Relaxed structures from a DFT study of interstitial Al at the C core of the basal 30° Shockley partial in SiC (P63mc)

They can include metastable forms and reference structures, such as a clean host or a free molecule. Learned potentials proposed many of the starting structures, and made any amorphous part.

The defect in the dipole's cell (AlC448Si448, charge -2, net moment 1 μB), relaxed in r2SCAN:
897
Lattice="19.1785 -20.1684 -0.681 18.2296 20.1684 0.7312 0 0 12.3107" pbc="T T T"
Si 20.826 -2.201 0.141
C 15.422 -0.354 0.086
C 17.259 -17.959 0.192
Si 20.821 -17.331 0.191
C 20.872 -15.44 0.245
C 20.907 -5.356 0.25
Si 19.113 -4.732 0.241
C 19.068 -2.839 0.172
C 24.44 -2.8 0.19
Si 15.5 -2.235 0.213
Si 26.213 -2.137 0.2
C 15.544 -15.436 0.289
Si 19.102 -14.809 0.26
C 19.133 -12.914 0.294
C 24.488 -12.919 0.306
Si 15.58 -12.289 0.332
Si 20.917 -12.288 0.291
Si 26.28 -12.307 0.346
C 15.592 -10.408 0.334
C 20.93 -10.398 0.304
Si 17.369 -9.775 0.309
Si 22.711 -9.761 0.322
C 17.37 -7.887 0.294
C 22.71 -7.86 0.318
Si 15.589 -7.267 0.314
Si 20.922 -7.244 0.289
C 15.58 -5.394 0.291
Si 13.797 -4.77 0.348
Si 24.478 -4.696 0.281
C 13.772 -2.909 0.326
C 13.801 -12.905 0.373
C 10.256 -10.388 0.443
C 26.283 -10.4 0.375
Si 12.037 -9.771 0.39
Si 28.068 -9.771 0.438
C 12.037 -7.896 0.378
Si 10.259 -7.273 0.441
Si 26.287 -7.212 0.388
C 26.286 -5.299 0.358
C 10.256 -0.451 0.399
C 28.067 -7.857 0.47
C 10.259 -5.412 0.459
Si 8.496 -4.759 0.533
Si 29.898 -4.702 0.541
Si 10.28 -2.263 0.505
C 31.675 -5.355 0.593
C 8.5 -2.887 0.591
C 29.941 -2.804 0.604
C 3.22 -2.841 0.672
Si 5.005 -2.211 0.664
Si 31.754 -2.195 0.69
C 5.056 -0.318 0.745
Si 8.626 0.243 0.715
C 31.877 -0.299 0.838
Si 3.315 0.315 0.772
Si 35.415 0.319 0.84
Si 30.141 0.344 0.912
C 8.783 2.144 0.949
C 3.404 2.208 0.865
Si 7.012 2.8 0.916
C 30.199 2.242 1.028
Si 33.732 2.844 0.963
C 7.06 4.7 0.976
Si 5.283 5.345 0.953
Al 11.599 0.735 1.066
Si 28.478 2.974 1.146
Si 10.67 5.281 1.071
Si 32.011 5.375 1.075
C 10.681 7.202 1.097
C 12.483 4.707 1.191
C 28.488 4.829 1.169
Si 26.708 5.425 1.246
C 26.706 7.302 1.24
Si 12.47 7.829 1.177
Si 28.485 7.911 1.183
C 12.463 9.74 1.198
Si 24.929 10.41 1.24
C 24.934 12.291 1.242
Si 12.473 12.916 1.241
C 25.002 2.254 1.318
C 17.866 4.718 1.345
C 23.183 4.755 1.324
Si 16.072 5.332 1.303
Si 21.403 5.372 1.341
C 16.049 7.235 1.263
C 21.384 7.266 1.308
Si 17.824 7.868 1.294
Si 23.153 7.902 1.288
C 17.817 9.76 1.288
C 23.151 9.781 1.273
Si 14.246 10.378 1.25
Si 19.596 10.398 1.294
C 14.253 12.283 1.277
C 19.605 12.292 1.305
Si 17.829 12.912 1.309
Si 23.165 12.919 1.283
C 17.854 14.802 1.342
C 23.18 14.799 1.316
Si 16.083 15.434 1.339
Si 21.417 15.437 1.346
Si 25.079 0.354 1.441
C 14.438 2.148 1.409
C 19.715 2.213 1.424
Si 17.918 2.825 1.416
Si 23.225 2.866 1.373
C 16.13 17.331 1.401
Si 17.922 17.962 1.421
C 23.353 -0.297 1.53
Si 19.817 0.316 1.538
C 17.993 19.858 1.499
C 18.08 -0.328 1.581
Si 14.521 0.241 1.623
Si 12.767 2.926 1.579
C 19.917 -17.959 1.717
Si 18.157 -17.33 1.738
C 21.742 -2.824 1.702
Si 18.161 -2.215 1.7
Si 23.508 -2.181 1.694
C 18.204 -15.441 1.794
Si 16.438 -14.806 1.827
Si 21.778 -14.812 1.793
C 21.808 -12.913 1.827
Si 18.246 -12.291 1.838
Si 23.598 -12.292 1.845
C 18.259 -10.406 1.846
Si 20.037 -9.768 1.841
C 20.036 -7.874 1.83
Si 18.252 -7.256 1.826
C 18.238 -5.372 1.794
C 23.589 -5.334 1.822
Si 16.451 -4.747 1.812
Si 21.789 -4.718 1.782
C 16.415 -2.861 1.755
C 27.211 -2.721 1.818
C 16.465 -12.915 1.861
Si 12.92 -12.273 1.924
C 12.927 -10.399 1.921
C 23.606 -10.393 1.865
Si 14.705 -9.776 1.879
Si 25.391 -9.759 1.906
C 14.706 -7.896 1.863
C 25.39 -7.846 1.916
Si 12.925 -7.277 1.907
Si 23.6 -7.229 1.861
C 12.921 -5.416 1.903
Si 27.195 -4.655 1.903
Si 12.88 -2.262 1.867
C 12.871 -0.425 1.905
Si 9.367 -9.762 1.993
C 9.369 -7.887 1.99
Si 7.597 -7.259 2.044
Si 28.967 -7.228 2.027
C 28.979 -5.32 2.048
Si 11.149 -4.777 1.984
C 11.139 -2.924 2.019
C 7.605 -5.389 2.075
Si 5.847 -4.738 2.125
Si 29.053 -2.161 2.145
Si 32.583 -4.727 2.157
C 5.868 -2.852 2.184
C 32.631 -2.829 2.227
Si 2.354 -2.206 2.224
Si 7.655 -2.228 2.157
C 7.703 -0.344 2.247
Si 34.43 -2.204 2.267
C 2.417 -0.311 2.298
Si 0.664 0.318 2.318
Si 5.979 0.298 2.294
C 34.514 -0.309 2.366
Si 32.758 0.327 2.403
Si 27.638 0.552 2.351
C 6.088 2.191 2.429
Si 4.323 2.828 2.42
C 29.275 -0.294 2.457
C 32.838 2.217 2.497
C 4.373 4.722 2.478
Si 7.986 5.308 2.534
Si 9.742 2.723 2.55
Si 31.088 2.861 2.569
C 9.782 4.645 2.587
C 31.119 4.75 2.62
C 7.999 7.224 2.568
Si 9.787 7.843 2.63
C 27.62 2.371 2.709
Si 29.366 5.422 2.7
C 13.376 7.22 2.734
C 29.373 7.297 2.713
C 9.784 9.753 2.664
Si 11.568 10.383 2.729
C 11.586 2.06 2.757
Si 25.852 2.921 2.829
C 15.205 4.707 2.849
C 25.827 4.794 2.803
Si 13.397 5.301 2.769
Si 24.053 5.401 2.848
C 18.721 7.252 2.841
C 24.043 7.286 2.825
Si 15.151 7.854 2.792
Si 20.492 7.884 2.844
Si 25.817 7.912 2.785
C 15.144 9.752 2.795
C 20.487 9.771 2.832
C 25.816 9.785 2.771
Si 16.925 10.388 2.824
Si 22.264 10.408 2.817
C 11.57 12.295 2.763
C 16.933 12.287 2.842
C 22.272 12.296 2.824
Si 15.153 12.909 2.826
Si 20.5 12.918 2.846
C 22.364 2.231 2.932
Si 15.273 2.811 2.946
C 20.529 4.735 2.891
Si 18.742 5.354 2.881
C 15.179 14.803 2.861
C 20.521 14.804 2.879
Si 18.754 15.436 2.892
C 18.796 17.33 2.95
C 26.061 -0.246 2.994
Si 22.456 0.335 3.05
C 17.075 2.198 2.981
Si 20.58 2.845 2.951
C 20.718 -0.313 3.098
Si 17.192 0.299 3.111
Si 20.826 -2.2 3.221
C 15.478 -0.354 3.171
C 17.259 -17.958 3.268
Si 20.822 -17.333 3.267
C 20.873 -15.441 3.322
Si 19.103 -14.81 3.337
C 20.907 -5.356 3.329
Si 19.114 -4.732 3.32
C 19.069 -2.839 3.252
C 24.456 -2.787 3.266
Si 15.519 -2.24 3.292
Si 26.241 -2.117 3.283
C 15.544 -15.436 3.366
C 19.133 -12.915 3.371
C 24.49 -12.92 3.383
Si 15.581 -12.289 3.409
Si 20.918 -12.289 3.368
C 15.593 -10.408 3.412
C 20.93 -10.398 3.381
Si 17.37 -9.775 3.387
Si 22.711 -9.761 3.398
C 17.37 -7.887 3.372
C 22.709 -7.861 3.395
Si 15.59 -7.268 3.392
Si 20.922 -7.245 3.366
C 15.582 -5.394 3.37
C 26.288 -5.299 3.434
Si 13.8 -4.775 3.42
Si 24.484 -4.689 3.358
C 13.782 -2.909 3.394
Si 11.891 0.114 3.363
C 13.802 -12.905 3.451
C 10.256 -10.387 3.521
C 26.284 -10.401 3.451
Si 12.036 -9.771 3.469
Si 28.069 -9.77 3.515
C 12.036 -7.896 3.458
C 28.068 -7.856 3.546
Si 10.26 -7.268 3.519
Si 26.287 -7.212 3.464
C 10.262 -5.402 3.54
Si 8.495 -4.76 3.61
Si 29.896 -4.703 3.623
Si 10.265 -2.263 3.583
C 10.272 -0.475 3.633
C 31.674 -5.355 3.672
C 8.495 -2.894 3.671
C 29.937 -2.806 3.694
Si 5.01 -2.212 3.74
C 3.223 -2.84 3.75
Si 31.748 -2.19 3.774
C 5.069 -0.319 3.82
Si 8.678 0.247 3.8
Si 3.323 0.314 3.848
C 31.857 -0.296 3.934
Si 35.417 0.319 3.915
C 3.406 2.206 3.94
Si 30.101 0.352 4.008
C 8.811 2.144 4.038
Si 7.03 2.797 3.994
Si 33.732 2.845 4.04
Si 5.289 5.343 4.029
C 30.202 2.24 4.113
C 7.069 4.698 4.053
Si 7.104 7.86 4.104
Si 28.473 2.93 4.233
Si 10.687 5.292 4.164
Si 32.012 5.375 4.152
C 10.684 7.212 4.175
Si 12.564 2.782 4.307
C 12.481 4.685 4.285
C 28.483 4.805 4.25
Si 26.71 5.42 4.324
C 16.053 7.242 4.346
C 26.707 7.298 4.317
Si 12.47 7.843 4.255
Si 28.484 7.912 4.261
C 12.463 9.749 4.277
Si 14.248 10.381 4.328
Si 24.929 10.412 4.318
C 24.935 12.293 4.321
Si 12.473 12.916 4.319
C 25.002 2.263 4.393
Si 23.226 2.868 4.45
C 17.871 4.722 4.431
C 23.183 4.756 4.402
Si 16.08 5.342 4.387
Si 21.403 5.373 4.419
C 21.384 7.267 4.386
Si 17.827 7.871 4.374
Si 23.153 7.902 4.365
C 17.819 9.762 4.366
C 23.152 9.782 4.351
Si 19.597 10.399 4.372
C 14.254 12.285 4.354
C 19.605 12.293 4.383
Si 17.83 12.912 4.387
Si 23.165 12.92 4.361
C 17.854 14.803 4.42
C 23.182 14.801 4.394
Si 16.083 15.434 4.416
Si 21.418 15.437 4.424
Si 25.119 0.371 4.502
C 14.377 2.165 4.471
C 19.724 2.214 4.511
Si 17.932 2.83 4.507
C 16.131 17.33 4.478
Si 17.922 17.962 4.497
C 23.373 -0.288 4.593
Si 19.823 0.317 4.625
C 17.993 19.858 4.574
C 18.087 -0.327 4.673
Si 14.571 0.269 4.681
C 19.915 -17.959 4.792
Si 18.155 -17.33 4.815
C 16.418 -2.858 4.838
C 21.746 -2.821 4.779
Si 18.166 -2.214 4.782
Si 23.513 -2.173 4.767
C 12.885 -0.422 4.795
C 18.203 -15.441 4.871
Si 16.437 -14.806 4.905
Si 21.777 -14.811 4.869
C 16.465 -12.915 4.939
C 21.808 -12.912 4.904
Si 18.246 -12.291 4.916
Si 23.597 -12.29 4.921
C 18.259 -10.405 4.923
C 23.606 -10.392 4.942
Si 20.037 -9.768 4.918
C 14.705 -7.894 4.941
C 20.036 -7.874 4.907
Si 18.252 -7.256 4.904
Si 23.601 -7.229 4.936
C 18.239 -5.372 4.872
C 23.59 -5.334 4.897
Si 16.452 -4.747 4.892
Si 21.791 -4.716 4.859
C 27.202 -2.731 4.899
Si 12.896 -2.291 4.935
Si 12.921 -12.272 5.001
C 12.928 -10.399 4.999
Si 14.704 -9.775 4.957
Si 25.391 -9.757 4.982
C 25.39 -7.845 4.993
Si 12.924 -7.274 4.985
C 12.921 -5.407 4.979
Si 27.192 -4.659 4.981
Si 9.367 -9.761 5.07
C 9.368 -7.886 5.066
Si 7.598 -7.256 5.124
Si 28.967 -7.229 5.105
C 28.976 -5.324 5.127
Si 11.147 -4.769 5.071
C 11.141 -2.903 5.112
C 7.607 -5.383 5.156
Si 5.847 -4.736 5.203
Si 32.585 -4.728 5.234
Si 7.657 -2.222 5.229
Si 29.024 -2.149 5.224
C 5.871 -2.849 5.264
C 32.636 -2.831 5.303
Si 2.352 -2.206 5.3
Si 34.433 -2.204 5.343
C 7.713 -0.336 5.323
C 2.415 -0.311 5.371
C 34.522 -0.309 5.441
Si 0.662 0.318 5.393
Si 5.98 0.301 5.37
C 29.162 -0.263 5.518
Si 32.771 0.329 5.472
C 6.086 2.194 5.499
Si 4.32 2.829 5.493
C 32.842 2.219 5.575
Si 9.774 2.73 5.624
Si 31.092 2.864 5.644
C 4.372 4.723 5.553
Si 7.987 5.312 5.614
C 7.998 7.228 5.647
C 9.777 4.656 5.667
C 31.121 4.751 5.696
Si 9.786 7.848 5.707
C 9.783 9.756 5.742
C 11.629 2.145 5.809
C 27.592 2.375 5.782
Si 13.382 5.32 5.833
Si 29.368 5.424 5.77
C 13.372 7.227 5.808
C 29.374 7.298 5.787
C 25.817 9.785 5.849
Si 11.568 10.386 5.809
C 11.57 12.296 5.842
Si 25.838 2.932 5.904
C 15.185 4.706 5.921
C 25.821 4.801 5.882
Si 24.05 5.404 5.926
C 18.722 7.253 5.921
C 24.042 7.288 5.903
Si 15.151 7.857 5.871
Si 20.493 7.885 5.923
Si 25.816 7.912 5.862
C 15.143 9.754 5.874
C 20.488 9.772 5.91
Si 16.925 10.389 5.902
Si 22.264 10.409 5.895
C 16.933 12.287 5.92
C 22.272 12.297 5.901
Si 15.154 12.909 5.904
Si 20.499 12.918 5.924
C 15.18 14.803 5.938
C 22.369 2.231 6.012
Si 15.236 2.808 6.014
Si 20.585 2.846 6.035
C 20.532 4.737 5.971
Si 18.745 5.356 5.963
C 20.52 14.804 5.956
Si 18.753 15.436 5.97
C 18.794 17.33 6.027
C 25.954 -0.284 6.051
Si 11.842 0.25 6.108
Si 22.468 0.336 6.122
Si 27.593 0.556 6.145
C 17.046 2.201 6.052
C 20.727 -0.312 6.179
Si 17.173 0.302 6.192
C 17.259 -17.958 6.346
Si 20.818 -17.331 6.342
C 19.072 -2.838 6.332
C 24.44 -2.8 6.345
Si 20.83 -2.2 6.3
C 15.445 -0.341 6.254
C 15.544 -15.436 6.444
C 20.871 -15.439 6.398
Si 19.102 -14.808 6.414
C 19.132 -12.914 6.448
Si 20.917 -12.288 6.445
C 17.369 -7.886 6.449
Si 20.922 -7.244 6.444
C 15.581 -5.391 6.448
C 20.908 -5.355 6.406
Si 19.115 -4.731 6.399
Si 24.478 -4.696 6.436
Si 15.517 -2.23 6.372
Si 26.213 -2.137 6.355
C 13.801 -12.905 6.529
C 24.486 -12.915 6.461
Si 15.58 -12.288 6.487
Si 26.279 -12.302 6.499
C 15.592 -10.408 6.489
C 20.93 -10.397 6.459
C 26.282 -10.397 6.528
Si 12.036 -9.77 6.546
Si 17.369 -9.774 6.464
Si 22.712 -9.76 6.476
C 12.035 -7.894 6.534
C 22.71 -7.86 6.473
Si 15.589 -7.266 6.47
Si 26.287 -7.211 6.543
C 26.286 -5.299 6.513
Si 13.8 -4.769 6.498
C 13.782 -2.896 6.469
C 10.256 -10.388 6.598
Si 28.068 -9.769 6.593
C 28.068 -7.856 6.625
Si 10.259 -7.269 6.595
C 10.26 -5.403 6.616
C 31.674 -5.354 6.749
Si 8.501 -4.749 6.688
Si 29.897 -4.702 6.696
C 8.511 -2.864 6.748
Si 10.285 -2.233 6.687
C 3.22 -2.84 6.827
C 29.941 -2.803 6.759
Si 5.003 -2.21 6.815
Si 31.754 -2.195 6.845
C 10.313 -0.359 6.888
C 5.056 -0.317 6.889
Si 3.313 0.316 6.92
Si 8.616 0.287 6.874
C 31.877 -0.299 6.993
Si 35.414 0.319 6.994
C 3.4 2.208 7.013
Si 30.141 0.343 7.068
C 8.775 2.171 7.096
Si 7.005 2.814 7.062
Si 33.732 2.844 7.118
C 7.056 4.71 7.129
Si 5.28 5.35 7.106
C 30.199 2.242 7.184
Si 10.678 5.301 7.235
Si 32.011 5.375 7.23
Si 28.479 2.974 7.301
C 12.482 4.691 7.348
C 28.488 4.829 7.324
C 10.681 7.218 7.253
Si 12.467 7.842 7.335
Si 28.485 7.911 7.338
Si 12.496 2.795 7.37
Si 26.708 5.425 7.401
C 16.049 7.238 7.423
C 26.706 7.301 7.395
Si 23.154 7.902 7.444
C 12.463 9.748 7.356
C 17.817 9.761 7.444
C 23.152 9.782 7.429
Si 14.247 10.382 7.407
Si 19.597 10.398 7.449
Si 24.929 10.411 7.396
C 14.254 12.286 7.432
C 24.934 12.292 7.397
Si 12.473 12.917 7.397
Si 23.164 12.92 7.438
C 14.327 2.188 7.545
C 25.004 2.254 7.475
Si 23.228 2.867 7.531
C 17.863 4.722 7.506
C 23.185 4.756 7.481
Si 16.067 5.335 7.465
Si 21.404 5.374 7.498
C 21.385 7.267 7.465
Si 17.824 7.869 7.452
C 19.605 12.292 7.461
Si 17.829 12.912 7.465
C 17.853 14.803 7.498
C 23.18 14.801 7.47
Si 16.082 15.435 7.494
Si 21.416 15.437 7.501
Si 25.08 0.354 7.598
C 19.71 2.214 7.586
Si 17.912 2.829 7.582
C 16.13 17.331 7.556
Si 17.921 17.962 7.575
C 12.798 -0.38 7.725
C 18.073 -0.325 7.748
C 23.355 -0.297 7.689
Si 19.813 0.317 7.701
C 17.992 19.858 7.652
Si 14.49 0.288 7.759
C 19.916 -17.958 7.87
Si 18.156 -17.329 7.893
C 18.204 -15.44 7.948
Si 21.773 -14.808 7.947
C 18.237 -5.371 7.949
Si 21.789 -4.718 7.938
C 16.414 -2.856 7.914
C 21.744 -2.824 7.86
Si 18.161 -2.213 7.859
Si 23.509 -2.181 7.851
Si 16.438 -14.806 7.982
C 16.465 -12.915 8.016
C 21.805 -12.91 7.982
Si 18.245 -12.29 7.993
Si 23.594 -12.287 7.999
C 18.259 -10.405 8.001
C 23.605 -10.391 8.02
Si 14.704 -9.775 8.034
Si 20.037 -9.768 7.996
C 14.704 -7.894 8.018
C 20.036 -7.874 7.985
Si 18.252 -7.255 7.982
Si 23.6 -7.229 8.016
C 23.589 -5.334 7.978
Si 16.45 -4.744 7.97
C 27.211 -2.721 7.974
Si 12.877 -2.241 7.999
Si 12.92 -12.273 8.079
C 12.927 -10.399 8.076
Si 9.366 -9.762 8.147
Si 25.39 -9.757 8.061
C 9.367 -7.887 8.142
C 25.39 -7.845 8.071
Si 12.924 -7.275 8.061
C 12.921 -5.409 8.052
Si 11.149 -4.778 8.143
Si 27.195 -4.655 8.059
Si 7.597 -7.256 8.198
Si 28.967 -7.227 8.183
C 7.604 -5.381 8.226
C 28.979 -5.32 8.204
C 11.14 -2.915 8.182
Si 5.843 -4.737 8.279
Si 32.583 -4.727 8.313
C 5.863 -2.85 8.338
Si 7.642 -2.224 8.307
Si 29.054 -2.161 8.3
C 32.631 -2.828 8.383
Si 2.351 -2.205 8.377
Si 34.43 -2.204 8.422
C 2.413 -0.31 8.448
C 7.673 -0.333 8.385
Si 5.948 0.307 8.441
C 34.514 -0.308 8.522
Si 0.661 0.319 8.47
Si 11.261 0.251 8.486
Si 27.639 0.552 8.507
C 29.276 -0.295 8.612
Si 32.758 0.328 8.559
C 6.065 2.2 8.568
Si 4.307 2.834 8.568
C 4.365 4.728 8.63
C 32.838 2.217 8.653
Si 9.7 2.781 8.682
Si 31.088 2.861 8.725
C 9.749 4.684 8.74
Si 7.968 5.33 8.691
C 7.99 7.239 8.724
C 11.489 2.139 8.787
C 31.12 4.749 8.775
Si 9.783 7.847 8.787
C 9.783 9.756 8.821
C 27.621 2.371 8.865
Si 13.372 5.298 8.91
Si 29.366 5.422 8.856
C 13.365 7.214 8.888
C 29.373 7.297 8.868
Si 15.146 7.85 8.949
Si 25.817 7.912 8.94
C 25.817 9.785 8.926
Si 11.567 10.385 8.887
C 11.57 12.296 8.92
Si 25.854 2.921 8.984
C 15.177 4.7 9.001
C 20.529 4.736 9.047
C 25.828 4.794 8.958
Si 18.741 5.355 9.038
Si 24.054 5.401 9.004
C 18.721 7.252 8.998
C 24.044 7.286 8.981
Si 20.492 7.885 9
C 15.141 9.749 8.952
C 20.487 9.772 8.987
Si 16.923 10.387 8.98
Si 22.264 10.409 8.972
C 16.932 12.286 8.997
C 22.271 12.297 8.978
Si 15.153 12.909 8.982
Si 20.499 12.918 9.002
C 15.179 14.803 9.017
C 20.52 14.804 9.034
Si 18.753 15.436 9.047
C 17.025 2.199 9.127
C 22.362 2.231 9.088
Si 15.204 2.8 9.09
Si 20.578 2.846 9.108
C 18.794 17.33 9.104
C 26.062 -0.246 9.151
Si 22.454 0.335 9.207
C 15.403 -0.342 9.319
C 20.714 -0.314 9.255
Si 17.139 0.299 9.265
C 17.259 -17.958 9.423
Si 20.818 -17.33 9.422
C 19.067 -2.84 9.409
C 24.457 -2.787 9.422
Si 15.498 -2.226 9.444
Si 20.824 -2.201 9.378
Si 26.242 -2.117 9.439
C 15.545 -15.436 9.521
C 20.87 -15.438 9.478
Si 19.101 -14.808 9.493
C 19.132 -12.914 9.526
C 24.483 -12.913 9.539
Si 20.916 -12.287 9.524
C 20.929 -10.397 9.537
Si 17.369 -9.774 9.542
C 17.369 -7.886 9.527
Si 15.588 -7.265 9.547
Si 20.922 -7.244 9.522
C 15.577 -5.39 9.523
C 20.906 -5.356 9.484
Si 19.113 -4.732 9.476
Si 24.485 -4.69 9.514
C 13.768 -2.889 9.532
C 13.802 -12.905 9.606
Si 15.581 -12.288 9.564
Si 26.276 -12.301 9.579
C 15.592 -10.408 9.567
C 26.282 -10.396 9.608
Si 12.037 -9.77 9.624
Si 22.711 -9.761 9.554
C 12.036 -7.894 9.611
C 22.709 -7.861 9.551
Si 26.287 -7.212 9.62
C 26.288 -5.299 9.59
Si 13.796 -4.76 9.569
C 10.256 -10.386 9.676
Si 28.068 -9.77 9.672
C 28.068 -7.856 9.702
Si 10.258 -7.272 9.672
C 10.257 -5.408 9.689
Si 10.265 -2.299 9.745
C 31.674 -5.355 9.827
Si 8.491 -4.762 9.765
Si 29.896 -4.703 9.779
C 8.49 -2.886 9.821
C 29.937 -2.806 9.849
C 10.216 -0.437 9.787
C 3.218 -2.84 9.904
Si 5.002 -2.21 9.895
Si 31.749 -2.19 9.93
Si 8.545 0.274 9.946
C 5.05 -0.316 9.97
Si 3.309 0.317 10
C 31.858 -0.296 10.09
Si 35.417 0.32 10.071
C 3.4 2.21 10.094
Si 6.979 2.816 10.135
Si 30.101 0.352 10.163
C 8.728 2.164 10.152
Si 33.732 2.845 10.195
C 7.047 4.712 10.206
Si 5.275 5.353 10.185
C 30.202 2.24 10.268
Si 10.672 5.286 10.313
Si 32.012 5.375 10.307
C 10.68 7.209 10.331
Si 12.439 2.68 10.423
Si 28.474 2.93 10.388
C 12.459 4.625 10.411
C 28.484 4.805 10.406
Si 12.464 7.839 10.41
Si 28.485 7.913 10.416
C 12.461 9.745 10.433
C 25.002 2.263 10.548
Si 16.066 5.331 10.538
Si 26.71 5.42 10.479
C 16.049 7.234 10.498
C 21.385 7.267 10.541
C 26.708 7.299 10.473
Si 17.824 7.868 10.528
Si 23.154 7.902 10.521
C 17.817 9.76 10.521
C 23.152 9.782 10.506
Si 14.246 10.379 10.484
Si 19.596 10.398 10.527
Si 24.929 10.412 10.473
C 14.253 12.284 10.51
C 19.605 12.292 10.538
C 24.934 12.293 10.474
Si 12.473 12.916 10.475
Si 17.829 12.911 10.543
Si 23.164 12.919 10.515
C 23.179 14.8 10.548
C 14.294 2.158 10.621
Si 23.227 2.868 10.604
C 17.862 4.719 10.581
C 23.184 4.756 10.556
Si 21.404 5.374 10.573
C 17.854 14.802 10.575
Si 16.083 15.434 10.572
Si 21.416 15.437 10.579
C 16.131 17.33 10.633
C 23.373 -0.289 10.747
Si 25.118 0.371 10.657
C 19.709 2.212 10.659
Si 17.911 2.824 10.652
Si 17.922 17.963 10.653
C 17.994 19.858 10.729
C 18.061 -0.329 10.817
Si 14.421 0.253 10.839
Si 19.804 0.315 10.774
C 19.916 -17.959 10.95
C 21.746 -2.822 10.933
Si 18.153 -2.216 10.933
Si 23.513 -2.174 10.922
Si 18.156 -17.33 10.971
C 18.203 -15.44 11.027
Si 21.774 -14.809 11.026
C 18.235 -5.371 11.027
Si 16.446 -4.745 11.045
Si 21.791 -4.717 11.014
C 16.405 -2.857 10.987
C 12.825 -0.48 11.012
Si 16.438 -14.806 11.061
C 16.464 -12.915 11.094
C 21.806 -12.911 11.06
Si 18.245 -12.29 11.072
Si 23.595 -12.289 11.078
C 18.259 -10.405 11.079
C 23.605 -10.391 11.099
Si 14.705 -9.775 11.112
Si 20.037 -9.768 11.074
Si 25.39 -9.757 11.14
C 14.705 -7.895 11.096
C 20.035 -7.874 11.063
C 25.39 -7.845 11.149
Si 12.926 -7.273 11.139
Si 18.251 -7.255 11.06
Si 23.6 -7.229 11.092
C 12.923 -5.407 11.131
C 23.59 -5.334 11.052
Si 27.192 -4.659 11.137
C 27.202 -2.732 11.055
Si 12.882 -2.264 11.104
Si 12.921 -12.272 11.156
C 12.928 -10.399 11.153
Si 9.366 -9.762 11.225
C 9.368 -7.888 11.22
Si 11.147 -4.786 11.22
Si 11.176 0.113 11.197
Si 7.597 -7.259 11.277
Si 28.967 -7.23 11.261
C 7.604 -5.387 11.308
C 28.976 -5.324 11.282
C 11.134 -2.935 11.25
Si 5.843 -4.739 11.358
Si 32.585 -4.728 11.39
C 5.862 -2.853 11.416
Si 7.643 -2.229 11.392
Si 29.024 -2.149 11.379
C 32.637 -2.832 11.458
Si 2.352 -2.205 11.457
Si 34.434 -2.204 11.499
C 2.414 -0.31 11.53
C 7.661 -0.34 11.475
Si 5.947 0.304 11.527
C 34.523 -0.309 11.597
Si 0.661 0.318 11.55
Si 32.771 0.329 11.628
C 29.162 -0.263 11.673
C 6.072 2.197 11.657
C 32.842 2.219 11.73
Si 9.681 2.736 11.734
Si 4.312 2.833 11.653
C 4.367 4.726 11.71
C 11.38 1.969 11.75
Si 31.092 2.864 11.799
C 9.753 4.655 11.815
Si 7.972 5.317 11.767
C 7.992 7.231 11.801
C 27.592 2.374 11.937
C 31.121 4.751 11.852
Si 29.368 5.424 11.925
C 29.374 7.299 11.943
Si 9.784 7.842 11.863
C 9.783 9.753 11.898
C 25.821 4.801 12.037
Si 13.373 5.285 11.956
C 13.366 7.204 11.956
Si 15.146 7.847 12.022
Si 25.816 7.912 12.017
C 15.14 9.747 12.028
C 25.816 9.785 12.003
Si 11.567 10.382 11.964
Si 22.264 10.408 12.05
C 11.57 12.294 11.997
Si 15.222 2.786 12.137
Si 25.838 2.932 12.058
C 15.178 4.689 12.073
C 20.53 4.735 12.122
Si 18.743 5.353 12.112
Si 24.05 5.404 12.08
C 18.721 7.251 12.074
C 24.042 7.288 12.058
Si 20.492 7.884 12.077
C 20.487 9.771 12.065
Si 16.923 10.385 12.057
C 16.932 12.285 12.075
C 22.272 12.296 12.056
Si 15.153 12.908 12.06
Si 20.499 12.917 12.079
C 15.18 14.802 12.094
C 20.52 14.804 12.112
Si 18.753 15.436 12.125
C 25.954 -0.284 12.206
C 17.038 2.194 12.196
C 22.366 2.23 12.163
Si 20.58 2.844 12.182
C 18.794 17.33 12.182
C 20.722 -0.314 12.325
Si 17.148 0.294 12.338
Si 22.465 0.335 12.273
Si 27.593 0.556 12.3
